Simulation summary

tetragonal Sr-Ru-Ga compound SrRuGa (P4/nmm) by DFT (r2SCAN) => ΔH_f -0.3 eV per atom
monoclinic scandium selenide Sc₂Se₃ (P2₁/m) by DFT (PBEsol) => ΔH_f -1.7 eV per atom
monoclinic strontium nickel palladium selenide Sr₄NiPd₃Se₈ (C2/m) by SevenNet-0 (machine-learned potential) => ΔH_f -1.1 eV per atom
triclinic Mo₄W₅Ir₃Pt₃Al₉ (P1) by PET-OMAD-S (machine-learned potential) => ΔH_f -0.2 eV per atom
monoclinic Sc₃AsS (P2₁/m) by SG4 => ΔH_f -1.4 eV per atom
monoclinic ZnCdSiF₈ (Cm) by hybrid DFT (HSE06) => ΔH_f -2.8 eV per atom
monoclinic gallium aluminum nitride Ga₄Al₃N₇ (Cm) by PET-OMat-S (machine-learned potential) => ΔH_f -0.9 eV per atom
monoclinic Ga₈AlInAs₂P₈ (C2) by MACE-MPA-0 (machine-learned potential) => ΔH_f -0.4 eV per atom
cubic Nb-Sn-Pb compound Nb₆SnPb (Pm-3) by r2SCAN+rVV10 => ΔH_f -0.1 eV per atom
rhombohedral barium calcium bismuth bromide BaCaBiBr (R-3m) by hybrid DFT (HSE06) => ΔH_f -1.6 eV per atom
tetragonal barium gold indium germanide Ba₂AuIn₄Ge₃ (P-4m2) by DFT (LDA) (remark: doubtful: it includes the strain energy of another functional's geometry) => ΔH_f -0.4 eV per atom
monoclinic Zn₂Ge₃O₈ (C2/m) by DFT (LDA) (remark: doubtful: it includes the strain energy of another functional's geometry) => ΔH_f -1.9 eV per atom
triclinic Co-Cu-Pt-Ni compound Co₄CuPt₃Ni₆ (P1) by MACE-MPA-0 (machine-learned potential) => ΔH_f 0.0 eV per atom
hexagonal calcium gold indium germanide Ca₃AuIn₃Ge₂ (P-62m) by optB88-vdW (remark: doubtful: it includes the strain energy of another functional's geometry) => ΔH_f -0.6 eV per atom
triclinic iridium rhodium sulfide IrRh₂S₈ (P-1) by DFT (PBEsol) => ΔH_f -0.5 eV per atom
orthorhombic Sr-Mg-In compound SrMg₅In₂ (Immm) by DFT (r2SCAN) => ΔH_f -0.2 eV per atom
orthorhombic zirconium vanadium molybdenum germanide ZrV₃Mo₂Ge₄ (Amm2) by DFT (r2SCAN) => ΔH_f -0.3 eV per atom
monoclinic HgZn₃Se₃Te (Pm) by DFT (r2SCAN) => ΔH_f -0.6 eV per atom
monoclinic Au-Ag-Sn compound Au₄Ag₂Sn₃ (C2/m) by BEEF-vdW => ΔH_f 0.0 eV per atom
CsRbInBiI6 (F-43m) by DFT (LDA) => ΔH_f -1.2 eV per atom
In2S5 (C2/m) by rev-vdW-DF2 => ΔH_f -0.3 eV per atom
tetragonal Cu₂MnSiS₄ (I-42m) by BEEF-vdW => ΔH_f -0.6 eV per atom
monoclinic zirconium tin selenide ZrSnSe₄ (C2/m) by MACE-MPA-0 (machine-learned potential) (remark: doubtful: it includes the strain energy of another functional's geometry) => ΔH_f -0.8 eV per atom
tetragonal hafnium cobalt silicide HfCoSi (I4/mmm) by hybrid DFT (HSE06) (remark: doubtful: it includes the strain energy of another functional's geometry) => ΔH_f -0.7 eV per atom
orthorhombic Hf-W compound Hf₅W (Cmmm) by WC => ΔH_f 0.1 eV per atom
hexagonal lithium barium copper phosphide LiBa₂CuP₂ (P-6m2) by DFT (PBEsol) => ΔH_f -0.8 eV per atom
V3Ru3Ga2 (R3m) by DFT (r2SCAN) => ΔH_f -0.4 eV per atom
orthorhombic cesium mercury bromide Cs₂HgBr (Cmcm) by DFT (r2SCAN) => ΔH_f -1.2 eV per atom
hexagonal Ca-Pt-Ga compound CaPtGa (P-6m2) by DFT (r2SCAN) => ΔH_f -0.9 eV per atom
tetragonal Y₂NBi (P4/nmm) by DFT (r2SCAN) => ΔH_f -1.5 eV per atom
monoclinic platinum gallium sulfide PtGaS (P2₁) by DFT (r2SCAN) => ΔH_f -0.6 eV per atom
tetragonal niobium tungsten silicide Nb₂WSi₂ (P4/mbm) by PET-OMat-S (machine-learned potential) => ΔH_f -0.5 eV per atom